Simulation summary

With DFT-HSE06, we obtain for Zr₃PdPt₂Zn₃In₃ (space group Imm2) (under 5 GPa pressure) a calculated electronic band gap of 0.00 eV.